a TaW2Mo4(010) slab (space group Cm, monoclinic) (slab thickness = 6.3 Å) was studied in PET-OMAD-S (machine-learned potential), where its surface energy per unit area equals 3.7 J/m².

an YPt2Al(10-10) slab (space group P63/mmc, hexagonal) (slab thickness = 3.7 Å) was studied in MVS, where its electronic DOS in a window of about ±0.2 eV centered on the Fermi energy equals 0.563 states/eV per atom.

a FeF2(010) slab (space group Pbcn, orthorhombic) (slab thickness = 11.5 Å) was studied in PBEsol (remark: not the ground state), where its net magnetization equals 1.3 μB/atom.

Ca2Pd2AsP (space group Cm, monoclinic) was studied in SOGGA (remark: doubtful: it includes the strain energy of another functional's geometry), where its ΔH_mix relative to CaPdAs (P-6m2) and CaPdP (P-6m2) equals 1.774 meV atom⁻¹.

Within r²SCAN+D3(BJ)+SOC, MgI2 (space group P3m1, trigonal) is found to have an effective mass of electrons of 0.54 m₀.

Within r²SCAN+SOC, a Ca-on-Ru substitution (Ca_Ru) in RuB2 (space group Pmmn, orthorhombic) (1/8 substitution) (remark: doubtful: it includes the strain energy of another functional's geometry) is found to have a substitution energy of 4.6 eV.

Within HSE06, Sc4AlInN6 (space group Cmmm, orthorhombic) (remark: doubtful: the cell and its end members may not have kept one structure) is found to have a ΔH_mix relative to Sc2InN3 (I4/mmm) and Sc2AlN3 (I4/mmm) of 21.25 meV atom⁻¹.

Hf4Ir4Co2Ni2Al3Ga (space group Fmm2, orthorhombic) was studied in MACE-MPA-0 (machine-learned potential), where its incompressibility equals 197 GPa.

Within r²SCAN+SOC, a Hg-on-In substitution (Hg_In) in Pd2ZnIn (space group P4/mmm, tetragonal) (1/8 substitution) is found to have an electronic DOS in a window of about ±0.4 eV centered on the Fermi energy of 0.362 states/eV per atom.

Within PBEsol, a neutral Sc vacancy (site 2 of 2) in LaLuSc2Se6 (space group P3m1) (30-atom cell) is found to have a total spin magnetic moment of the cell of 1.06 Bohr magnetons and a highest spin moment of any atom of 0.091 Bohr magnetons.

a Ca3CrN3(001) slab (space group Cmcm, orthorhombic) (slab thickness = 5.0 Å) was studied in HSE06, where its E_vac − E_CBM equals 2.2 eV.

monoclinic NiWO4 was studied in HSE06 (remark: not the ground state), where its net magnetization equals 0.3 μB/atom.

Within PBEsol, an YZrBi(100) slab (space group I4/mmm, tetragonal) (slab thickness = 4.3 Å) is found to have an electronic DOS in a window of about ±0.2 eV centered on the Fermi energy of 1.650 states/eV per atom.

Within r²SCAN+SOC, Ca2Rh3CuSb4 (space group C222, orthorhombic) is found to have an electronic DOS in a window of about ±0.4 eV centered on the Fermi energy of 0.506 states/eV per atom.

a Ge4S2SeTe(11-20) slab (space group R3m, rhombohedral) (slab thickness = 5.9 Å) was studied in r2SCAN, where its E_vac − E_VBM equals 5.3 eV.

Within rev-vdW-DF2, a neutral P-on-Ca antisite in CaRh4P3 (space group P4/mmm) (32-atom cell, from the pure elements) (remark: doubtful: it includes the strain energy of another functional's geometry) is found to have an E_form of 3.9 eV.

Within PBEsol, BaZnBiSb (space group I4/mmm, tetragonal) is found to have a formation enthalpy of -0.6 eV/atom.

Within SG4, cubic perovskite SrSiO3 is found to have a calculated width of the largest electronic gap close to EF of 2.862 eV and a calculated energy gap between occupied and unoccupied states of 2.862 eV.

Within HISS, NiSe2 (space group I41/amd, tetragonal) is found to have a calculated electronic band gap of 0.0 eV.

Within vdW-DF2, LaCuNiGe2 (space group P4/nmm, tetragonal) (remark: doubtful: it includes the strain energy of another functional's geometry) is found to have a formation enthalpy of -0.5 eV/atom.

In4Al4P7As (space group Pm) was studied in PBEsol, where its calculated width of the largest electronic gap close to EF equals 1.146 eV and its calculated energy gap between occupied and unoccupied states equals 1.146 eV.

Within PBEsol, a Sb-on-Te substitution (Sb_Te) in Cs2TeO3 (space group P3, trigonal) (1/6 substitution) is found to have a total spin magnetic moment of the cell of 1 Bohr magnetons and a highest spin moment of any atom of 0.182 Bohr magnetons.

An As-on-Ge substitution (As_Ge) (4-fold site) in Ca2Pd4SnGe3 (space group P-4m2, tetragonal) (1/12 substitution) was studied in optB88-vdW, where its electronic DOS in a window of about ±0.4 eV centered on the Fermi energy equals 0.496 states/eV per atom.

SrCaCoMoO6 (space group I-4, tetragonal) was studied in SevenNet-0 (machine-learned potential), where its atomic volume equals 12 Å³/atom.